Calculated properties

low quartz (SiO₂), Pt interstitial, in its lowest form at each charge
functional: HSE06
remark: the supercell may bias an open shell's anisotropy; not checked against measurements
ΔEf (q = +1, EF = E_VBM) at a hydrostatic volume change ΔV/V0 = -1.5%: 53 meV
ΔEf (q = +1, EF = E_VBM) at a hydrostatic volume change ΔV/V0 = +1.5%: -48 meV
E_form(ε_biax = -2%) − E_form(ε_biax = 0), (001) plane, q = +1, EF = EV: 149 meV
strain-induced shift in formation energy for the lowest-energy defect orientation, uniaxial stress along [100], -1% strain, q = +1, EF = E_VBM: 13 meV
strain-induced shift in formation energy for the lowest-energy defect orientation, uniaxial stress along [100], +1% strain, q = +1, EF = E_VBM: -37 meV